compound, symmetry, case, method, nearest-neighbor Mo-N distance (charge state +5) [Å], nearest-neighbor Mo-N distance (charge state +3) [Å], nearest-neighbor Mo-N distance (charge state +2) [Å], nearest-neighbor Mo-N distance (charge state +1) [Å], nearest-neighbor Mo-N distance (charge state 0) [Å]
monoclinic ordered Sc0.125Al0.875N, "Cm, monoclinic", "Mo at an interstitial site (Mo_i), ordered alloy", r²SCAN, 1.81, 2.12, 2.15, 2.26, 2.20